DFT results

Formula; System; Method; Remark; Relative decrease in lattice thermal conductivity κ_L at 300 K [%]; Defect-induced thermal resistivity at 300 K [m K/kW]
4H-silicon carbide; nickel incorporated on the silicon sublattice (Ni_Si), 4H structure, defect on Si_h with net charge -1 and 3 unpaired electrons, carrier scattering not included, 1e20 defects per cm³, mean over crystal directions; HSE06 (partly with r2SCAN force constants) + T-matrix and Boltzmann transport; "the same calculation in r2SCAN missed its lab check on dopants that give free carriers; the defect's scattering is probably a little low; leaves out scattering by the defect's spin or reorientation; from a small supercell, whose images affect the defect strongly"; 50; 2.1